Calculated properties

At the HSE06 level, Zr4GaC2P in P-6m2 (remark: doubtful: it includes the strain energy of another functional's geometry) shows a ΔEf of -1.06 eV atom⁻¹.
According to LDA, TiZr₂Ge₂ in P4/mbm, tetragonal (remark: doubtful: it includes the strain energy of another functional's geometry) has a ΔEf of -0.84 eV atom⁻¹.
According to HSE06, Al₂Ti₂Hf in P4/mbm, tetragonal (remark: doubtful: it includes the strain energy of another functional's geometry) has a ΔEf of -0.34 eV atom⁻¹.
According to MS-B86bl, Zr5Sc3Pb8 in Cm (remark: doubtful: it includes the strain energy of another functional's geometry) has a ΔEf of -0.28 eV atom⁻¹.
According to r2SCAN+SOC, W₃Si₄ in I4/mmm, tetragonal has a ΔEf of -0.25 eV atom⁻¹.
At the PBEsol level, ordered In₀.₆Al₀.₃Ga₀.₁P in C2, monoclinic (remark: doubtful: it relaxed to a cell whose proportions differ from the given one's by over 8%) shows a ΔEf of -0.32 eV atom⁻¹.
At the PET-OMat-S (machine-learned potential) level, Al₂CoPt₃Pd₃ in Cm, monoclinic shows a ΔEf of -0.56 eV atom⁻¹.
According to PBEsol, ordered Ta₀.₇₅Nb₀.₂₅S₂ in Immm, orthorhombic has a ΔEf of -0.96 eV atom⁻¹.